r2SCAN run on MoC (P-6m2, hexagonal), vacancy-mediated Bi diffusion, on the Mo sublattice, in a pair with one Mo vacancy (remark: not checked against measurements; the host rearranges differently round the pair and the lone vacancy) finished: solute-vacancy binding energy (positive if they attract) = 1.40 eV
r2SCAN run on AuAl2 (Fm-3m, cubic), vacancy-mediated K diffusion, on the Al sublattice, in a pair with one Al vacancy (remark: not checked against measurements; may not be converged with the cell's size) finished: solute-vacancy binding energy (positive if they attract) = 1.39 eV
optB86b-vdW on r2SCAN geometries run on TiSi2 (Cmcm, orthorhombic), vacancy-mediated Sc diffusion, on the Ti site, paired with a V_Ti, axes a < c < b (remark: not checked against measurements) finished: solute-vacancy binding energy (positive if they attract) = 0.03 eV
r2SCAN run on HfC (Fm-3m, cubic), vacancy-mediated Ga diffusion, on the Hf sublattice, in a pair with one Hf vacancy (remark: not checked against measurements; a lower resting form isn't counted) finished: solute-vacancy binding energy (positive if they attract) = 1.68 eV